a free-standing (001) film of 6 cation layers cut from polar orthorhombic (Pca21) ZrO2, polar axis c, 1×2 cell, with 2 × (OH⁻ added on the positive face and H⁺ added on the negative face), doped with 2 Ga for Zr and 1 O vacancy per 53 Å² cell, dopants in the middle layers; r²SCAN+rVV10 (remark: not checked against measurements; the doped film is only metastable); mean change on doping in the bond vectors of cation layer 1, counted from the polarization's positive face: 0.02 Å; mean change on doping in the bond vectors of cation layer 2, counted from the polarization's positive face: 0.03 Å; mean change on doping in the bond vectors of cation layer 3, counted from the polarization's positive face: 0.21 Å; mean change on doping in the bond vectors of cation layer 4, counted from the polarization's positive face: 0.45 Å; mean change on doping in the bond vectors of cation layer 5, counted from the polarization's positive face: 0.50 Å; mean change on doping in the bond vectors of cation layer 6, counted from the polarization's positive face: 0.44 Å
the gas-phase silylation SiH2I2 + SiHCl3 → SiHI2SiCl3 + H2; r²SCAN-D4//ωB97X-D3(BJ) (remark: not checked against measurements); ΔH‡(298 K) relative to separated reactants on the singlet surface: 246.3 kJ/mol
gaseous SbCl2(OtBu), name: (tert-butoxo)dichloroantimony; PBE0-D3(BJ)//ωB97X-D3(BJ) (remark: not checked against measurements); ionisation energy (vertical): 9.79 eV; adiabatic electron affinity (AEA): 1.55 eV; first VDE of the corresponding monoanion: 3.14 eV
the reaction HCHO* → CH2* + O* on Mo(110) precovered with 4.5 N(CH3)2 per nm², 1.12 nm² cell; rev-vdW-DF2 (remark: this method missed its lab check on clean surfaces' barriers; the layer rearranges into a higher form than its reference, and a lower one may exist); activation energy from the adsorbed reactant: 0.72 eV; transition-state energy relative to the separately adsorbed products: 2.38 eV; change in transition-state energy from the clean surface, with both energies relative to the gas: 0.83 eV
HfZrO4 (space group Pc), C on O's site next to La on Zr's site, polar orthorhombic phase, Hf and Zr in alternate (001) planes, charge +1, on the O site with 2 Hf at 2.13 to 2.25 Å and 2 Zr at 2.13 to 2.26 Å; r2SCAN meta-GGA; Bader charge on a single O atom at 4.6 Å from the defect centre: -1.30 e; Bader charge on a single Hf atom at 4.9 Å from the defect centre: 2.66 e; Bader charge on a single O atom at 5.0 Å from the defect centre: -1.36 e
MoF5–F bond-breaking step MoF6* → MoF5* + F* on Si-terminated Mo3Si(110) with 3.0 N(CH3)2 nm⁻² preadsorbed, 1.35 nm² cell; rev-vdW-DF2 (remark: the layer rearranges into a higher form than its reference, and a lower one may exist); Mo–F distance in the transition state, breaking bond: 2.48 Å; absolute value of the transition-state imaginary frequency, frozen slab: 140 cm⁻¹; Q_ads^TS (Bader, net): -2.11 e; ZPE correction to Ea,fwd: 0.01 eV
amorphous ternary oxide containing indium and zinc in a mole ratio of 1 to 2, O atom (bonded to 4 Zn; 2.62 Å from the defect) at interstitial H (charge -1; as a hydroxyl; nearest metals Zn at 2.4 Å, Zn at 2.5 Å, Zn at 2.5 Å, Zn at 2.5 Å and In at 3.1 Å); LAK on r²SCAN geometries (remark: such values missed their lab check; a learned potential made the glass; it may ionize in a larger cell; metals trap two of the electrons, and in HSE06 such forms are almost never as stable as charge +1; includes a lasting rearrangement of the glass); C_Q(¹⁷O): -3.05 MHz
zinc-blende GaP (space group F-43m), Hg on Ga's site, net spin 1 μB at charge 0 and 0 μB at charge -1; HSE06 hybrid DFT (remark: depends on the cell's size; from an extrapolated curve; such barriers missed their lab check, and real ones can be far lower); Eb,p (classical, CC diagram, q = -1 before capture): 0.07 eV